Simulation summary

1. Sc6TeSe5 [P-6m2]: r²SCAN shear modulus G 45 GPa, Young modulus 114 GPa
2. TiTaCu2 [P4/nmm]: r²SCAN shear modulus G 52 GPa, Young modulus 140 GPa
3. B6 Co21 Mo2 [Fm-3m]: r²SCAN shear modulus G 115 GPa, Young modulus 299 GPa
4. Al8 Fe1 Y2 [P4/mmm]: r²SCAN shear modulus G 74 GPa, Young modulus 172 GPa
5. Sb1 Se6 Te2 [C2/m]: r2SCAN+D4 shear modulus G 13 GPa, Young modulus 35 GPa
6. KLi2BO3 [Pnma]: r²SCAN shear modulus G 23 GPa, Young modulus 59 GPa
7. S3 Sb1 Sc4 [R-3m]: r2SCAN+rVV10 shear modulus G 58 GPa, Young modulus 146 GPa
8. B2 Fe4 Mn1 Si1 [C2/m]: r²SCAN shear modulus G 127 GPa, Young modulus 314 GPa
9. Al1 Ir2 [Pnma]: r²SCAN shear modulus G 127 GPa, Young modulus 332 GPa
10. Al2 La1 Zn2 [I4/mmm]: r²SCAN shear modulus G 55 GPa, Young modulus 135 GPa
11. As1 Ca1 Na1 O4 [Cmcm]: r²SCAN shear modulus G 39 GPa, Young modulus 101 GPa
12. Cl2 Co1 O8 [R-3]: r2SCAN+rVV10 shear modulus G 22 GPa, Young modulus 50 GPa
13. Al2 Co3 Si1 [P4/mmm]: r²SCAN shear modulus G 115 GPa, Young modulus 290 GPa
14. TmZnAl [P63/mmc]: r²SCAN shear modulus G 60 GPa, Young modulus 144 GPa
15. N3 Sc4 Si1 [P63/mmc]: r²SCAN shear modulus G 124 GPa, Young modulus 298 GPa
16. Al2 Ca1 O4 [P4122]: r²SCAN shear modulus G 103 GPa, Young modulus 262 GPa